Calculated properties

elementary step HCHO* → HCO* + H* on CH-covered Ir(111) with 3.9 preadsorbed CH per nm², 1.03 nm² cell / r2SCAN+rVV10//rev-vdW-DF2 (remark: the same calculation in rev-vdW-DF2 missed its lab check on clean surfaces' barriers; any barrier to entering the layer is left out; the saddle is mainly another motion than the bond's breaking) / energy of the transition state relative to the gas-phase reactant: -0.97 eV
reaction Ru(tmm)(CO)3* → Ru(CO)3* + tmm* on Ru(0001) precovered with 3.8 NH per nm², 1.59 nm² cell, tmm: trimethylenemethane / r2SCAN+rVV10//rev-vdW-DF2 (remark: the same calculation in rev-vdW-DF2 missed its lab check on clean surfaces' barriers; the barrier may be too high, as the path starts above the reactants' lowest state; DFT didn't follow the whole path) / energy of the transition state relative to the gas-phase reactant: -2.46 eV
the reaction Mo(CH2CHCH2)Cp(CO)2* → Mo(CH2CHCH)Cp(CO)2* + H* on Mo(110) precovered with 1.1 (Cp) per nm², 1.75 nm² cell / optB88-vdW//rev-vdW-DF2 (remark: the same calculation in rev-vdW-DF2 missed its lab check on clean surfaces' barriers) / energy of the transition state relative to the gas-phase reactant: -4.19 eV / energy of the transition state less that on the clean surface, both relative to the gas: -0.09 eV
splitting of surface-bound SiBr₂ into adsorbed SiBr and one bromine adatom on the silicon-terminated (111) face of C54-structure TiSi₂ precovered with 17.6 extra silicon atoms per square nanometer, 1.36 nm² cell / optB88-vdW//rev-vdW-DF2 (remark: the same calculation in rev-vdW-DF2 missed its lab check on clean surfaces' barriers; the layer has a lower arrangement that the search missed; the barrier may be far too high, as the path may not begin at the reactant's lowest pose; the surface itself rearranges; the layer rearranges into a lower form than its reference; the search may have missed a lower arrangement of the layer) / energy of the transition state relative to the gas-phase reactant: -2.48 eV